crystal & symmetry & system & functional & result \\
\hline
Fe4Co4Ni5 & I4/m & neutral Ni vacancy (next to 4 Fe and 8 Ni), 26-atom cell & vdW-DF2 & density of states within about 0.4 eV of the Fermi level 1.046 states/eV per atom; spin polarisation near the Fermi level -49.64 %; net spin moment of the cell 38.84 μB; largest spin moment on one atom 2.695 μB \\
YAg8Al4 & C2/m & Pb atom occupying an Ag lattice site (PbAg) (12-fold site), on 1 of 16 sublattice sites & PBEsol & density of states within about 0.4 eV of the Fermi level 0.319 states/eV per atom \\
NiSbO4 & I41md & - & rMS-RPBEl & density of states within about 0.4 eV of the Fermi level 0.117 states/eV per atom; spin polarisation near the Fermi level 97.90 %; largest spin moment on one atom 0.978 μB \\
Nb2MoCu & P4/mmm & W substituting for Mo, 1 in 8 & HSE06 & density of states within about 0.4 eV of the Fermi level 0.613 states/eV per atom \\
VNi7 & P-6m2 & neutral V-on-Ni antisite (site 1 of 3), 24-atom cell & r²SCAN & density of states within about 0.4 eV of the Fermi level 1.208 states/eV per atom \\
MgY2Al & P4/mmm & - & LDA & density of states within about 0.4 eV of the Fermi level 0.738 states/eV per atom \\
MoAl5 & P6322 & Ag atom occupying a Mo lattice site (AgMo), on 1 of 6 sublattice sites & LDA & density of states within about 0.4 eV of the Fermi level 0.281 states/eV per atom \\
TaW4N5 & P-6m2 & neutral N vacancy (VN) (site 3 of 3), 40-atom supercell & r²SCAN & density of states within about 0.4 eV of the Fermi level 0.396 states/eV per atom \\
NiAs-type TiS & - & Ce atom occupying a Ti lattice site (CeTi), on 1 of 18 sublattice sites & r²SCAN & density of states within about 0.4 eV of the Fermi level 0.805 states/eV per atom \\
Co3Si2Ge2 & Cm & - & SG4 & density of states within about 0.4 eV of the Fermi level 0.795 states/eV per atom \\
Ta3Ni2 & I4/mmm & - & r²SCAN & density of states within about 0.4 eV of the Fermi level 0.736 states/eV per atom \\
Ti3C2Si & P63/mmc & - & LDA & density of states within about 0.4 eV of the Fermi level 0.312 states/eV per atom \\